Computed values

| formula | space group | case | functional | mean isomer shift δ (vs. α-Fe) [mm/s] |
|---|---|---|---|---|
| Al₂Fe₃Si₃ | P1̄ | recoil-free γ-ray resonance absorption by iron-57 | r²SCAN | 0.17 |
| Rh₆NiFe₃ | P2₁/m | recoil-free γ-ray resonance absorption by iron-57 | r²SCAN | 0.06 |
| α-FeP₄ | - | recoil-free γ-ray resonance absorption by iron-57 | r²SCAN | 0.09 |
| C₁₀H₁₀Fe₂O₆Se₂Sn | P1̄ | recoil-free γ-ray resonance absorption by iron-57 | r2SCAN+rVV10 | -0.19 |